First-principles data

We ran TASK on InLiCs2Cl6 [P-3m1] (-0.75% uniaxial strain along [1-100]) and found that its calculated energy gap is 5.32 eV.

When Zn4CaSe5 [I-4m2] is calculated with DFT-PBEsol, the calculated energy gap is 1.27 eV.

When AuAgIr2Y4C2 [I4/mmm] is calculated with WC (remark: doubtful: it includes the strain energy of another functional's geometry), the E_mix (ref. Y2IrAuC and Y2IrAgC, both P4/mmm) is -0.883 meV atom⁻¹.

When AlPdCa [P4/nmm] is calculated with DFT-r2SCAN, the formation energy per atom is -0.73 eV/atom.

When MnIn4 [Im-3m] is calculated with DFT-r2SCAN, the DOS within ~0.4 eV of EF is 0.419 states/eV per atom, the maximum zone-centre phonon frequency ω_max of the modelled cell is 249.4 cm-1 and the maximum local spin moment is 3.278 μ_B.

When ZnHg3SeTe3 [Pmm2] (+2.4% biaxial strain in the (001) plane) is calculated with r2SCAN+D4, the strain energy per atom is 4.439 meV atom⁻¹ and the avg. in-plane stress (+ = tension) is 0.907 GPa.

We ran PBEsol+D3(BJ) on Cd2SnSiBi4 [I-42m] (remark: doubtful: it includes the strain energy of another functional's geometry) and found that its formation energy per atom is 0.30 eV/atom.

When SnCdK2S3Se [Cm] is calculated with DFT-r2SCAN, the cell volume per atom is 29.0 Å³/atom.

We ran r2SCAN+D3(BJ) on Nb2TiPtS8 [P3m1] (-1.2% biaxial strain in the (0001) plane) and found that its DOS within ~0.4 eV of EF is 0.342 states/eV per atom, its strain energy per atom is 3.417 meV atom⁻¹ and its avg. in-plane stress (+ = tension) is -2.472 GPa.

We ran PET-OMat-S (machine-learned potential) on Hf2O [Pnnm] and found that its cell volume per atom is 15.3 Å³/atom.

We ran DFT-PBEsol on RhVNb2 [P4/mmm] (+4.5% biaxial strain in the (001) plane, other dimensions held) and found that its lowest zone-center optical phonon frequency (negative if imaginary) is 105.5 cm-1.

When AlIn4AgTe8 [P-42m] is calculated with DFT-r2SCAN, the calculated direct band gap is 0.832 eV.